Calculated properties

| Compound | Space group | System | Method | Result |
|---|---|---|---|---|
| Tl2SeO3 | P-3, No. 147 | - | HSE06, on the structure from r²SCAN+rVV10 | electronic permittivity in HSE06 4.33 |
| La2GaAlO6 | P21/c, No. 14 | temperature: 300 | HSE | lattice thermal conductivity along c at 300 K by the Boltzmann equation in HSE06 4.83 W/(m K) |
| Ba2CaMg2As2F4 | I4/mmm, No. 139 | (103)-oriented surface | r²SCAN | surface energy 0.59 J/m2 |
| Hf4NiPt3 | Pmm2, No. 25 | - | r²SCAN | calculated band gap 0.00 eV |
| Sr8BiSb3Se2 | C2, No. 5 | - | r²SCAN+rVV10 | calculated band gap 1.46 eV |
| Sc2ZrRu3 | P4/mmm, No. 123 | - | r²SCAN | net moment 0.00 μB/atom |
| Cs5Ta2Nb3O10F10 | Pc, No. 7 | - | r²SCAN | electronic permittivity 3.35; lowest optical vibration at Γ 22 cm⁻¹; highest vibration at Γ, with the longitudinal shift 946 cm⁻¹; mean frequency of the polar vibrations 127 cm⁻¹ |
| TlAg4S3 | P4/mmm | - | r²SCAN | density 6.97 g/cm³; cohesive energy 2.92 eV/atom; states at Fermi level 0.544 per eV per atom |
| NH4In4I5 | P-4, No. 81 | - | r²SCAN | net moment 0.00 μB/atom |
| Sc3CdN | Pm-3m, No. 221 | (110)-oriented surface | r²SCAN | surface energy 1.85 J/m2 |
| Sc5Zr2TiN8 | R-3m, No. 166 | - | r²SCAN | bulk modulus 234 GPa |
| NbTeI3 | P2/c, No. 13 | (101)-oriented surface | r²SCAN+rVV10 | surface energy 0.22 J/m2 |
| CrMoF6 | R-3 | - | r²SCAN+U | density 4.23 g/cm³; energy above competing phases -6 meV/atom |
| Sr4La4Al6WSiO24 | R3 | - | r²SCAN | net moment 0.00 μB/atom |
| Li2CuAs | P63/mmc, No. 194 | - | HSE | calculated band gap 0.00 eV |
| Na4Ag2O | I4/mmm | (101) surface | r²SCAN | surface energy 0.31 J/m2 |